When 2H-WSe2 (P63/mmc) with P on 1.56% of the Se sites (5.0×10²⁰ cm⁻³) (bulk layered crystal, periodic array of neutral dopants, at the undoped r2SCAN+rVV10 lattice, no spin-orbit coupling) is calculated with TASK on r2SCAN+rVV10 geometries (remark: the same calculation in HSE06 missed its lab check), the rigid-band m*_opt of the dopant-free host at matched hole concentration is 0.836 m0 and the rigid-band unscreened plasma energy of the pristine host at equal hole density is 0.912 eV.
We ran r2SCAN on r2SCAN+rVV10 geometries on 2H-WS2 (P63/mmc) doped on the S site to Cl/(Cl + S) = 6.25% (2.3×10²¹ cm⁻³) (bulk layered structure, periodically repeated neutral impurities, r2SCAN+rVV10 lattice of the pure host, spin-orbit coupling not included) (remark: the same calculation in HSE06 missed its lab check; the sampled k-points may miss some valleys) and found that its optical mass m_opt with the donors replaced by host atoms and jellium at the same free-electron count is 0.640 m0 and its intraband plasma frequency of the pure host at equal electron doping with a homogeneous neutralizing background is 2.23 eV.
We ran HSE06 on r2SCAN geometries on Si3Ge:Ga (P-4m2, [Ga] = 7.5×10²⁰ cm⁻³, 2.08% of Si sites) (ordered alloy, periodic array of neutral dopants, site beside 2 Si and 2 Ge, at the undoped r2SCAN lattice, site symmetry mm2, no spin-orbit coupling) (remark: this method missed its lab check; another form is close in energy, and other methods may prefer it) and found that its rigid-band m*_opt of the dopant-free host at matched hole concentration is 0.348 m0 and its rigid-band unscreened plasma energy of the pristine host at equal hole density is 1.73 eV.
We ran TASK on r2SCAN+rVV10 geometries on 2H-WS2 (P63/mmc) with As on 6.25% of the S sites (2.3×10²¹ cm⁻³) (bulk layered crystal, periodic array of neutral dopants, at the undoped r2SCAN+rVV10 lattice, no spin-orbit coupling) (remark: the same calculation in HSE06 missed its lab check) and found that its rigid-band m*_opt of the dopant-free host at matched hole concentration is 0.829 m0 and its rigid-band unscreened plasma energy of the pristine host at equal hole density is 1.96 eV.
We ran TASK on r2SCAN geometries on heavily antimony-doped 3C-SiC (F-43m, doping concentration 1.5×10²¹ cm⁻³, 3.12% Si-site substitution) (neutral dopants on a regular lattice, r2SCAN cell of the dopant-free crystal, SOC off) (remark: the same calculation in HSE06 missed its lab check) and found that its optical mass m_opt of the unperturbed host bands filled to the same electron concentration is 0.348 m0 and its unscreened plasma energy E_p for an equal density of conduction electrons in the frozen band structure of the undoped crystal is 2.45 eV.
When 3C-SiC (F-43m) with Al on 3.7% of the Si sites (1.8×10²¹ cm⁻³) (periodic array of neutral dopants, at the undoped r2SCAN lattice, no spin-orbit coupling) is calculated with r2SCAN (remark: the same calculation in HSE06 missed its lab check), the rigid-band m*_opt of the dopant-free host at matched hole concentration is 0.715 m0 and the rigid-band unscreened plasma energy of the pristine host at equal hole density is 1.86 eV.
We ran r2SCAN on heavily doped Si (Fd-3m) with In substituting for 0.463% of the host atoms (2.3×10²⁰ cm⁻³) (neutral dopants on a regular lattice, r2SCAN cell of the dopant-free crystal, SOC off) (remark: the same calculation in HSE06 missed its lab check) and found that its rigid-band m*_opt of the dopant-free host at matched hole concentration is 0.333 m0 and its rigid-band unscreened plasma energy of the pristine host at equal hole density is 0.975 eV.
We ran LAK on r2SCAN+rVV10 geometries on Ta-substituted 2H-MoS2 (P63/mmc, 2% of Mo replaced, N_Ta = 3.7×10²⁰ cm⁻³) (bulk layered structure, periodically repeated neutral impurities, r2SCAN+rVV10 lattice of the pure host, spin-orbit coupling not included) (remark: the same calculation in HSE06 missed its lab check) and found that its rigid-band m*_opt of the dopant-free host at matched hole concentration is 0.780 m0 and its rigid-band unscreened plasma energy of the pristine host at equal hole density is 0.808 eV.
We ran LAK on r2SCAN geometries on 4H-SiC (P63mc) with Sb on 1.56% of the Si sites (7.6×10²⁰ cm⁻³) (periodic array of neutral dopants, site beside 4 C (hexagonal), at the undoped r2SCAN lattice, site symmetry 3m, no spin-orbit coupling) (remark: the same calculation in HSE06 missed its lab check; another form is close in energy, and other methods may prefer it) and found that its optical mass m_opt of the unperturbed host bands filled to the same electron concentration is 0.433 m0 and its unscreened plasma energy E_p for an equal density of conduction electrons in the frozen band structure of the undoped crystal is 1.55 eV.
When 2H-MoS2 (P63/mmc) doped on the Mo site to Re/(Re + Mo) = 12.5% (2.3×10²¹ cm⁻³) (bulk layered structure, periodically repeated neutral impurities, r2SCAN+rVV10 lattice of the pure host, spin-orbit coupling not included) is calculated with HSE06 on r2SCAN+rVV10 geometries (remark: this method missed its lab check; the sampled k-points may miss some valleys), the optical mass m_opt with the donors replaced by host atoms and jellium at the same free-electron count is 0.768 m0 and the intraband plasma frequency of the pure host at equal electron doping with a homogeneous neutralizing background is 2.03 eV.
When As-substituted 2H-MoSe2 (P63/mmc, 1.56% of Se replaced, N_As = 5.0×10²⁰ cm⁻³) (bulk layered structure, periodically repeated neutral impurities, r2SCAN+rVV10 lattice of the pure host, spin-orbit coupling not included) is calculated with r2SCAN on r2SCAN+rVV10 geometries (remark: the same calculation in HSE06 missed its lab check; the sampled k-points may miss some valleys), the optical effective mass for the same hole doping modelled by a uniform neutralising background instead of dopants is 1.00 m0 and the unscreened free-carrier plasma energy of the dopant-free host under p-type jellium doping to the same carrier concentration is 0.834 eV.
When SiGe (F-43m) with Bi replacing 1.56% of the Ge atoms (3.7×10²⁰ cm⁻³) (periodically doped ordered alloy, neutral impurities, r2SCAN cell parameters from before doping, excluding SOC) is calculated with HSE06 on r2SCAN geometries (remark: this method missed its lab check), the optical mass m_opt of the unperturbed host bands filled to the same electron concentration is 0.326 m0 and the unscreened plasma energy E_p for an equal density of conduction electrons in the frozen band structure of the undoped crystal is 1.25 eV.
When heavily arsenic-doped 3C-SiC (F-43m, doping concentration 1.8×10²¹ cm⁻³, 3.7% C-site substitution) (neutral dopants on a regular lattice, r2SCAN cell of the dopant-free crystal, SOC off) is calculated with LAK on r2SCAN geometries (remark: the same calculation in HSE06 missed its lab check), the optical mass m_opt of the unperturbed host bands filled to the same electron concentration is 0.388 m0 and the unscreened plasma energy E_p for an equal density of conduction electrons in the frozen band structure of the undoped crystal is 2.52 eV.
When B-doped 4H-SiC (P6₃mc, 1.0×10²¹ cm⁻³, 2.08% of Si sites substituted) (dopants: neutral and periodic, site: hexagonal, neighbors: 4 C, lattice: undoped r2SCAN, site symmetry: 3m, SOC: off) is calculated with r2SCAN (remark: the same calculation in HSE06 missed its lab check; another form is close in energy, and other methods may prefer it), the rigid-band m*_opt of the dopant-free host at matched hole concentration is 1.08 m0 and the rigid-band unscreened plasma energy of the pristine host at equal hole density is 1.13 eV.
We ran TASK on r2SCAN geometries on SiGe (F-43m) with B replacing 0.926% of the Si atoms (2.2×10²⁰ cm⁻³) (periodically doped ordered alloy, neutral impurities, r2SCAN cell parameters from before doping, excluding SOC) (remark: the same calculation in HSE06 missed its lab check) and found that its rigid-band m*_opt of the dopant-free host at matched hole concentration is 0.264 m0 and its rigid-band unscreened plasma energy of the pristine host at equal hole density is 1.07 eV.
We ran TASK on r2SCAN+rVV10 geometries on 2H-WSe2 (P63/mmc) doped on the W site to Ta/(Ta + W) = 12.5% (2.0×10²¹ cm⁻³) (bulk layered structure, periodically repeated neutral impurities, r2SCAN+rVV10 lattice of the pure host, spin-orbit coupling not included) (remark: the same calculation in HSE06 missed its lab check; the sampled k-points may miss some valleys) and found that its optical effective mass for the same hole doping modelled by a uniform neutralising background instead of dopants is 0.873 m0 and its unscreened free-carrier plasma energy of the dopant-free host under p-type jellium doping to the same carrier concentration is 1.78 eV.
When SiGe (F-43m) with Ga replacing 3.7% of the Si atoms (8.7×10²⁰ cm⁻³) (periodically doped ordered alloy, neutral impurities, r2SCAN cell parameters from before doping, excluding SOC) is calculated with LAK on r2SCAN geometries (remark: the same calculation in HSE06 missed its lab check), the rigid-band m*_opt of the dopant-free host at matched hole concentration is 0.342 m0 and the rigid-band unscreened plasma energy of the pristine host at equal hole density is 1.87 eV.
We ran r2SCAN on r2SCAN+rVV10 geometries on 2H-MoS2 (P63/mmc) doped on the S site to As/(As + S) = 6.25% (2.3×10²¹ cm⁻³) (bulk layered structure, periodically repeated neutral impurities, r2SCAN+rVV10 lattice of the pure host, spin-orbit coupling not included) (remark: the same calculation in HSE06 missed its lab check) and found that its rigid-band m*_opt of the dopant-free host at matched hole concentration is 0.963 m0 and its rigid-band unscreened plasma energy of the pristine host at equal hole density is 1.82 eV.
We ran r2SCAN on heavily indium-doped 3C-SiC (F-43m, doping concentration 3.0×10²¹ cm⁻³, 6.25% Si-site substitution) (neutral dopants on a regular lattice, r2SCAN cell of the dopant-free crystal, SOC off) (remark: the same calculation in HSE06 missed its lab check) and found that its rigid-band m*_opt of the dopant-free host at matched hole concentration is 0.734 m0 and its rigid-band unscreened plasma energy of the pristine host at equal hole density is 2.38 eV.
We ran TASK on r2SCAN+rVV10 geometries on As-substituted 2H-MoS2 (P63/mmc, 1% of S replaced, N_As = 3.7×10²⁰ cm⁻³) (bulk layered structure, periodically repeated neutral impurities, r2SCAN+rVV10 lattice of the pure host, spin-orbit coupling not included) (remark: the same calculation in HSE06 missed its lab check) and found that its rigid-band m*_opt of the dopant-free host at matched hole concentration is 0.752 m0 and its rigid-band unscreened plasma energy of the pristine host at equal hole density is 0.823 eV.
When heavily arsenic-doped 4H-SiC (P6_3mc) with 0.781% carbon-site substitution (3.8×10²⁰ cm⁻³) (dopants: neutral and periodic, site: hexagonal, neighbors: 4 Si, lattice: undoped r2SCAN, site symmetry: 3m, SOC: off) is calculated with LAK on r2SCAN geometries (remark: the same calculation in HSE06 missed its lab check; another form is close in energy, and other methods may prefer it), the optical mass m_opt of the unperturbed host bands filled to the same electron concentration is 0.422 m0 and the unscreened plasma energy E_p for an equal density of conduction electrons in the frozen band structure of the undoped crystal is 1.11 eV.
We ran LAK on r2SCAN geometries on SiGe (F-43m) with 6.25% of the Ge atoms replaced by Tl (1.5×10²¹ cm⁻³) (periodically doped ordered alloy, neutral impurities, r2SCAN cell parameters from before doping, excluding SOC) (remark: the same calculation in HSE06 missed its lab check) and found that its rigid-band m*_opt of the dopant-free host at matched hole concentration is 0.363 m0 and its rigid-band unscreened plasma energy of the pristine host at equal hole density is 2.36 eV.
We ran TASK on r2SCAN geometries on heavily bismuth-doped 3C-SiC (F-43m, doping concentration 1.8×10²¹ cm⁻³, 3.7% Si-site substitution) (neutral dopants on a regular lattice, r2SCAN cell of the dopant-free crystal, SOC off) (remark: the same calculation in HSE06 missed its lab check) and found that its optical mass m_opt of the unperturbed host bands filled to the same electron concentration is 0.356 m0 and its unscreened plasma energy E_p for an equal density of conduction electrons in the frozen band structure of the undoped crystal is 2.63 eV.
When SiGe (F-43m) with In replacing 3.7% of the Ge atoms (8.7×10²⁰ cm⁻³) (periodically doped ordered alloy, neutral impurities, r2SCAN cell parameters from before doping, excluding SOC) is calculated with LAK on r2SCAN geometries (remark: the same calculation in HSE06 missed its lab check), the rigid-band m*_opt of the dopant-free host at matched hole concentration is 0.342 m0 and the rigid-band unscreened plasma energy of the pristine host at equal hole density is 1.87 eV.